First-principles data

| compound | symmetry | method | refractive index at long wavelengths | electronic permittivity | refractive index at 589 nm | birefringence at long wavelengths | birefringence at 589 nm | Abbe number |
|---|---|---|---|---|---|---|---|---|
| Pb5(PO4)3I | P6_3/m, no. 176 | r2SCAN shifted to the HSE06 gap | 2.10 | 4.40 | 2.16 | 0.018 | 0.023 | 22 |